Simulation summary

compound	space group	system	theory	remark	result
Mg3CdSTe3	R3m	-	PBEsol	-	lowest optical phonon at the zone centre (negative if imaginary) 45.33 cm⁻¹; mean electronic relative permittivity 5.997; long-wavelength refractive index (mean over directions) 2.449; birefringence (extraordinary less ordinary index) -0.051
WNiCu2	P4mm	-	HSE06	-	calculated band gap 0.00 eV
perovskite AlCTi₃	-	+2.25% uniaxial strain along [110]	HSEsol	-	volume 14.2 Å³/atom
Ti2TaMo3	P4mm	-	PET-OMat-S (machine-learned potential)	-	lowest optical phonon at the zone centre (negative if imaginary) 49.71 cm⁻¹
orthorhombic PdSi	-	-3.6% uniaxial strain along [001]	PET-OMat-S (machine-learned potential)	-	lowest optical phonon at the zone centre (negative if imaginary) 77.57 cm⁻¹
CoP₄Ru₃Y₂	C222	+2% biaxial strain in the (001) plane, other dimensions held	r²SCAN	-	density of states within about 0.2 eV of the Fermi level 0.520 states/eV per atom; energy relative to the unstrained cell 14.16 meV/atom; mean in-plane stress, positive in tension 6.916 GPa
Al₂Co	Fm-3m	-	PBEsol	-	volume 14.7 Å³/atom
AsBa₃N	P6₃/mmc	-	PBEsol	doubtful: the cell is unstable against strain in DFT	elastic constant C11 71.13 GPa; elastic constant C12 16.45 GPa; elastic constant C13 9.80 GPa; elastic constant C33 82.58 GPa; elastic constant C44 -10.40 GPa
OZr₂	P-3m1	-	r²SCAN	-	phonon-limited resistivity at 300 K 24.1 μΩ cm
zincblende BeS	-	+2% uniaxial strain along [110]	PET-OMat-S+D3(BJ) (machine-learned potential)	-	energy relative to the unstrained cell 2.877 meV/atom; uniaxial stress, positive in tension 3.319 GPa
GeSc₂Se₄	Fd-3m	-	TM	doubtful: it includes the strain energy of another functional's geometry	energy of formation -1.23 eV/atom
VNi2Zn	P4/mmm	-	PBEsol	-	bulk modulus 197 GPa
TaAlF6	Fm-3m	-	WC	-	volume 22.4 Å³/atom
CdMg₃Se₆Zn₂	P3m1	-	TM	doubtful: it includes the strain energy of another functional's geometry	energy of formation -0.90 eV/atom
CdRh2Al	Fm-3m	-	PET-OMAD-S (machine-learned potential)	-	lowest optical phonon at the zone centre (negative if imaginary) 175.0 cm⁻¹
RhSi₃Sr	I4mm	-	PET-OMAD-S (machine-learned potential)	-	elastic constant C44 53.51 GPa; Poisson's ratio (Hill average) 0.309; longitudinal speed of sound in a polycrystal 5.461 km/s; transverse speed of sound in a polycrystal 2.870 km/s; elastic Debye temperature 366.5 K
CN₂Nb₂Ti	Cm	-	HSEsol	-	density of states within about 0.2 eV of the Fermi level 0.371 states/eV per atom
GeTi₃Zn₂	P4/mmm	-	PBEsol	-	bulk modulus 125 GPa
CdPb₆Se₇	I4/mmm	-	optB88-vdW	-	energy of formation -0.61 eV/atom
BI₃	P6₃/m	at 2 GPa	DD-RSH-CAM	-	calculated band gap 4.22 eV
FeLu₃Sb	P4/mmm	on the lattice of La3FeSb	HSE06	-	density of states within about 0.2 eV of the Fermi level 0.902 states/eV per atom
LuScCCl2	P2/m	-	LAK	doubtful: it includes the strain energy of another functional's geometry	energy of mixing from Lu2CCl2 and Sc2CCl2 in the R-3m structure 8.416 meV/atom
TiTaNbIr	F-43m	-	HSE06	-	calculated band gap 0.00 eV
Nb₂VZn	P4/mmm	-	HSE06	-	energy of formation -0.04 eV/atom